Calculated properties

MACE-MPA-0 (machine-learned potential) run on KBa4Sb3O (I4/mcm, #140), uniaxially strained by +2% along [001], zero transverse strain finished: strain energy Es = 2.172 meV atom⁻¹, stress along the uniaxial loading direction (positive for tension) = 0.941 GPa
rev-vdW-DF2 run on double perovskite BYNO, (111) biaxial strain, ε = -1% finished: strain energy Es = 2.565 meV atom⁻¹, average in-plane stress (σxx + σyy)/2 (tensile > 0) = -2.696 GPa
PET-OMAD-S+D3(BJ) (machine-learned potential) run on Cu4TiS4 (I-42m), -4.5% biaxial strain in the (001) plane, other dimensions held finished: strain energy Es = 50.98 meV atom⁻¹, average in-plane stress (σxx + σyy)/2 (tensile > 0) = -12.63 GPa
MACE-MPA-0 (machine-learned potential) run on InS (Pnnm), +1.2% biaxial strain in the (100) plane (remark: doubtful: it relaxed to a cell whose proportions differ from the given one's by over 8%) finished: strain energy Es = 1.396 meV atom⁻¹, average in-plane stress (σxx + σyy)/2 (tensile > 0) = 0.774 GPa
GFN1-xTB (tight binding) run on MgCdGa4O8 (F-43m), +2% biaxial strain in the (001) plane finished: strain energy Es = 2.186 meV atom⁻¹, average in-plane stress (σxx + σyy)/2 (tensile > 0) = 1.488 GPa
MS2 run on rock-salt germanium selenide, (001) biaxial strain, ε = +3% finished: strain energy Es = 19.61 meV atom⁻¹, average in-plane stress (σxx + σyy)/2 (tensile > 0) = 4.706 GPa
SevenNet-0+D3(BJ) (machine-learned potential) run on stannite Cu2HgGeS4, uniaxially strained by +2.25% along [110], zero transverse strain finished: strain energy Es = 3.574 meV atom⁻¹, stress along the uniaxial loading direction (positive for tension) = 2.558 GPa
PET-OMat-S (machine-learned potential) run on ordered NaCl0.8Br0.2 (R-3m, #166), (11-20) biaxial strain, ε = +2.4% finished: strain energy Es = 3.544 meV atom⁻¹, average in-plane stress (σxx + σyy)/2 (tensile > 0) = 0.959 GPa